First-principles data

crystal  symmetry  case  method  remark  result
NbAu2Zn3  P4/mmm  -  SOGGA  -  density of states N(E) averaged over approximately EF ± 0.2 eV 0.412 states/eV per atom
Sc-Rh-Pd compound Sc5RhPd4  P4/mmm  (110) surface plane, thickness t = 9.2 Å  HISS  doubtful: the average over energy may be far from the value at the Fermi level itself, and can even change the other way  density of states N(E) averaged over approximately EF ± 0.2 eV 0.424 states/eV per atom
Ba2SrTaO6 (barium strontium tantalum oxide)  C2/m  -  LDA  -  density of states N(E) averaged over approximately EF ± 0.2 eV 1.039 states/eV per atom
Sc5ZrN6 (scandium zirconium nitride)  C2/m  (010) surface plane, thickness t = 14.3 Å  PBEsol  -  density of states N(E) averaged over approximately EF ± 0.2 eV 0.150 states/eV per atom
Mg-Pd-Zn compound MgPd5Zn2  I4/mmm  -  r2SCAN+D3(BJ)+SOC  -  density of states N(E) averaged over approximately EF ± 0.2 eV 0.208 states/eV per atom
Y-Sc compound YSc8  I4/mmm  -  WC  -  density of states N(E) averaged over approximately EF ± 0.2 eV 1.969 states/eV per atom
Ag-In-Sn compound AgInSn3  C2/m  -  r2SCAN  -  density of states N(E) averaged over approximately EF ± 0.2 eV 0.440 states/eV per atom
MoCoNi2Si5 (molybdenum cobalt nickel silicide)  I-4m2  (100) surface plane, thickness t = 5.6 Å  r2SCAN  -  density of states N(E) averaged over approximately EF ± 0.2 eV 0.611 states/eV per atom
CoNiAs (cobalt nickel arsenide)  P-62m  (10-10) surface plane, thickness t = 10.4 Å  r2SCAN  -  density of states N(E) averaged over approximately EF ± 0.2 eV 0.889 states/eV per atom
Y5CS5  C2/m  (010) surface, 8.1 Å film  HISS  -  density of states N(E) averaged over approximately EF ± 0.2 eV 0.280 states/eV per atom
Ti-Mo-Al compound TiMo2Al2  -  film, in (100) orientation,, thickness ≈ 10 Å, indices referred to the ordered cell, Pt substituted for the outermost Al  optB88-vdW  -  density of states N(E) averaged over approximately EF ± 0.2 eV 0.929 states/eV per atom
Y-Pt-Ni compound Y3Pt2Ni  -  film, in (110) orientation,, approximately 12 Å thick, {110} in cubic notation, with iridium replacing the outermost platinum  HSE06  -  density of states N(E) averaged over approximately EF ± 0.2 eV 0.548 states/eV per atom
Hf-Ta-Fe compound Hf5TaFe4  P4/mmm  (110) surface plane, thickness t = 4.4 Å  HSE06  -  density of states N(E) averaged over approximately EF ± 0.2 eV 0.670 states/eV per atom
La2CoPtGe4 (lanthanum cobalt platinum germanide)  Amm2  (110) surface plane, thickness t = 4.6 Å  vdW-DF  -  density of states N(E) averaged over approximately EF ± 0.2 eV 0.766 states/eV per atom
Sc4Pd5Ag  P4/mmm  (110) surface, 9.3 Å film  HSE06  doubtful  density of states N(E) averaged over approximately EF ± 0.2 eV 0.378 states/eV per atom
Nb-Ir-Cu compound NbIr2Cu  -  film, in (100) orientation,, thickness ≈ 8 Å, indexed as {110} in the underlying tetragonal cell, Ag substituted for the outermost Cu  HSE06  -  density of states N(E) averaged over approximately EF ± 0.2 eV 0.537 states/eV per atom
TaPt2  I4/mmm  (001) surface, 16.8 Å film  r2SCAN+SOC  -  density of states N(E) averaged over approximately EF ± 0.2 eV 0.473 states/eV per atom
Mg-Au-Sn compound Mg4Au2Sn  R-3m  (10-11) surface plane, thickness t = 11.9 Å  r2SCAN+SOC  -  density of states N(E) averaged over approximately EF ± 0.2 eV 0.330 states/eV per atom
Ni8ZnSi2 (nickel zinc silicide)  Immm  (001) surface plane, thickness t = 5.3 Å  LDA  -  density of states N(E) averaged over approximately EF ± 0.2 eV 1.147 states/eV per atom; electron spin polarization in an energy window around EF -55.46 %; largest atomic spin magnetic moment 0.450 μ_B
La5NS4(110) slab  I4/mmm  thickness t = 8.6 Å  HISS  -  density of states N(E) averaged over approximately EF ± 0.2 eV 0.276 states/eV per atom
Mg-Y-In compound MgY4In3  I4/mmm  (100) surface plane, thickness t = 13.1 Å  HSE06  -  density of states N(E) averaged over approximately EF ± 0.2 eV 0.642 states/eV per atom
ordered In0.5Ga0.5As0.5Sb0.5(110) slab  P4mm  thickness t = 13.4 Å  HSE06  -  density of states N(E) averaged over approximately EF ± 0.2 eV 0.298 states/eV per atom
alpha-PdTi  -  -  TASK  -  density of states N(E) averaged over approximately EF ± 0.2 eV 0.910 states/eV per atom; mean magnitude of the group velocity on the Fermi surface 3.553 10⁵ m/s
Ru-Pt compound Ru4Pt3  I4/mmm  (110) surface plane, thickness t = 3.8 Å  HSE06  -  density of states N(E) averaged over approximately EF ± 0.2 eV 0.910 states/eV per atom
Ga-Bi compound Ga3Bi  P6_3/mmc  (10-10) surface plane, thickness t = 11.4 Å  PBEsol+D3(BJ)  doubtful  density of states N(E) averaged over approximately EF ± 0.2 eV 0.289 states/eV per atom
Zr-Ni-Au-Al compound ZrNiAuAl  P-3m1  (10-10) surface plane, thickness t = 7.4 Å  r2SCAN+SOC  -  density of states N(E) averaged over approximately EF ± 0.2 eV 0.677 states/eV per atom
Sc3S2 (scandium sulfide)  R-3c  (0001) surface plane, thickness t = 11.7 Å  r2SCAN+D3(BJ)  -  density of states N(E) averaged over approximately EF ± 0.2 eV 0.901 states/eV per atom
SrTiSn3  P63/mmc  (11-20) surface, 3.5 Å film  r2SCAN+SOC  -  density of states N(E) averaged over approximately EF ± 0.2 eV 1.150 states/eV per atom
Fe-Co compound FeCo4  I4/m  (110) surface plane, thickness t = 13.2 Å  r2SCAN  -  density of states N(E) averaged over approximately EF ± 0.2 eV 0.790 states/eV per atom; electron spin polarization in an energy window around EF -66.52 %; largest atomic spin magnetic moment 2.994 μ_B
Ru-Ir compound RuIr4  I4/m  (110) surface plane, thickness t = 8.5 Å  HSE06  -  density of states N(E) averaged over approximately EF ± 0.2 eV 0.839 states/eV per atom
BaMoF6  R-3  -  PBEsol  -  density of states N(E) averaged over approximately EF ± 0.2 eV 0.981 states/eV per atom; electron spin polarization in an energy window around EF 100 %; GH 13.06 GPa; E_VRH 33.77 GPa; elastic stiffness constant C11 45.21 GPa; elastic stiffness constant C12 9.85 GPa
Mg-Sc-Hf compound MgSc2Hf  R-3m  -  PBEsol  -  density of states N(E) averaged over approximately EF ± 0.2 eV 1.370 states/eV per atom; mean magnitude of the group velocity on the Fermi surface 1.740 10⁵ m/s